Calculated properties

DFT-r2SCAN gives tetragonal CaCoPtGe$_{2}$ (space group I$\bar{4}$m2) an elastic stiffness constant C$_{11}$ of 176 GPa, an elastic stiffness constant C$_{12}$ of 47.1 GPa, an elastic stiffness constant C$_{13}$ of 71.4 GPa, an elastic stiffness constant C$_{33}$ of 170 GPa, an elastic stiffness constant C$_{44}$ of 53.3 GPa and an elastic stiffness constant C$_{66}$ of 39.2 GPa. DFT-r2SCAN predicts that orthorhombic Cu$_{2}$MnS$_{3}$ (space group Fdd2) has an elastic stiffness constant C$_{44}$ of 26.5 GPa, an elastic stiffness constant C$_{55}$ of 26.9 GPa and an elastic stiffness constant C$_{66}$ of 11.1 GPa. DFT-r2SCAN gives monoclinic AgVTeO$_{5}$ (space group P2$_{1}$/c) an elastic stiffness constant C$_{46}$ of 1.6 GPa. r2SCAN+U predicts that monoclinic Bi$_{2}$InCrO$_{6}$ (space group P2$_{1}$/c) has an elastic stiffness constant C$_{11}$ of 252 GPa, an elastic stiffness constant C$_{12}$ of 142 GPa, an elastic stiffness constant C$_{13}$ of 126 GPa, an elastic stiffness constant C$_{22}$ of 233 GPa, an elastic stiffness constant C$_{23}$ of 119 GPa and an elastic stiffness constant C$_{33}$ of 258 GPa. r2SCAN+rVV10 predicts that alpha-Tl$_{2}$Te$_{2}$O$_{5}$ has an elastic stiffness constant C$_{46}$ of -1.6 GPa. DFT-r2SCAN predicts that hexagonal SrCuAs (space group P6$_{3}$/mmc) has an elastic stiffness constant C$_{11}$ of 153 GPa, an elastic stiffness constant C$_{12}$ of 36.9 GPa, an elastic stiffness constant C$_{13}$ of 29.4 GPa, an elastic stiffness constant C$_{33}$ of 95.5 GPa and an elastic stiffness constant C$_{44}$ of 38.9 GPa. DFT-r2SCAN gives MnFeRhGe (space group Pmn21) an elastic stiffness constant C$_{11}$ of 275 GPa, an elastic stiffness constant C$_{12}$ of 68.7 GPa, an elastic stiffness constant C$_{13}$ of 140 GPa, an elastic stiffness constant C$_{22}$ of 237 GPa, an elastic stiffness constant C$_{23}$ of 124 GPa and an elastic stiffness constant C$_{33}$ of 173 GPa. DFT-r2SCAN predicts that orthorhombic NaAuO$_{2}$ (space group Cmcm) has an elastic stiffness constant C$_{11}$ of 38.3 GPa, an elastic stiffness constant C$_{12}$ of 21.0 GPa, an elastic stiffness constant C$_{13}$ of 10.6 GPa, an elastic stiffness constant C$_{22}$ of 129 GPa, an elastic stiffness constant C$_{23}$ of 51.9 GPa and an elastic stiffness constant C$_{33}$ of 260 GPa. r2SCAN+rVV10 gives orthorhombic BaSr$_{2}$Al$_{2}$ (space group Cmc2$_{1}$) an elastic stiffness constant C$_{11}$ of 50.6 GPa, an elastic stiffness constant C$_{12}$ of 11.0 GPa, an elastic stiffness constant C$_{13}$ of 12.6 GPa, an elastic stiffness constant C$_{22}$ of 35.1 GPa, an elastic stiffness constant C$_{23}$ of 11.0 GPa and an elastic stiffness constant C$_{33}$ of 26.3 GPa. DFT-r2SCAN gives GaTaO4 (space group C2/m) an elastic stiffness constant C$_{11}$ of 273 GPa, an elastic stiffness constant C$_{12}$ of 151 GPa, an elastic stiffness constant C$_{13}$ of 138 GPa, an elastic stiffness constant C$_{22}$ of 348 GPa, an elastic stiffness constant C$_{23}$ of 119 GPa and an elastic stiffness constant C$_{33}$ of 351 GPa. r2SCAN+rVV10 predicts that C7H9BrClNO4 (space group P-1) has an elastic stiffness constant C$_{24}$ of -3.8 GPa, an elastic stiffness constant C$_{25}$ of -1.4 GPa, an elastic stiffness constant C$_{26}$ of 2.1 GPa, an elastic stiffness constant C$_{34}$ of -0.2 GPa, an elastic stiffness constant C$_{35}$ of -7.5 GPa and an elastic stiffness constant C$_{36}$ of 0.1 GPa. DFT-r2SCAN gives monoclinic PdAu$_{6}$In$_{2}$ (space group C2/m) an elastic stiffness constant C$_{11}$ of 140 GPa, an elastic stiffness constant C$_{12}$ of 121 GPa, an elastic stiffness constant C$_{13}$ of 120 GPa, an elastic stiffness constant C$_{22}$ of 162 GPa, an elastic stiffness constant C$_{23}$ of 138 GPa and an elastic stiffness constant C$_{33}$ of 173 GPa. DFT-r2SCAN predicts that tetragonal TaAu$_{4}$Zn$_{5}$ (space group P4/mmm) has an elastic stiffness constant C$_{11}$ of 194 GPa, an elastic stiffness constant C$_{12}$ of 115 GPa, an elastic stiffness constant C$_{13}$ of 133 GPa, an elastic stiffness constant C$_{33}$ of 154 GPa, an elastic stiffness constant C$_{44}$ of 59.4 GPa and an elastic stiffness constant C$_{66}$ of 35.5 GPa. DFT-r2SCAN gives orthorhombic CrLaB4 (space group Pbam) an elastic stiffness constant C$_{11}$ of 418 GPa, an elastic stiffness constant C$_{12}$ of 35.7 GPa, an elastic stiffness constant C$_{13}$ of 91.3 GPa, an elastic stiffness constant C$_{22}$ of 409 GPa, an elastic stiffness constant C$_{23}$ of 98.8 GPa and an elastic stiffness constant C$_{33}$ of 323 GPa. DFT-r2SCAN predicts that tetragonal HfPd$_{2}$Bi (space group P4/mmm) has an elastic stiffness constant C$_{11}$ of 177 GPa, an elastic stiffness constant C$_{12}$ of 119 GPa, an elastic stiffness constant C$_{13}$ of 102 GPa, an elastic stiffness constant C$_{33}$ of 120 GPa, an elastic stiffness constant C$_{44}$ of 38.8 GPa and an elastic stiffness constant C$_{66}$ of 48.6 GPa. DFT-r2SCAN predicts that tetragonal Ba$_{4}$YZn$_{5}$ (space group P4/mmm) has an elastic stiffness constant C$_{11}$ of 46.2 GPa, an elastic stiffness constant C$_{12}$ of 19.3 GPa, an elastic stiffness constant C$_{13}$ of 18.1 GPa, an elastic stiffness constant C$_{33}$ of 50.2 GPa, an elastic stiffness constant C$_{44}$ of 19.1 GPa and an elastic stiffness constant C$_{66}$ of 25.3 GPa.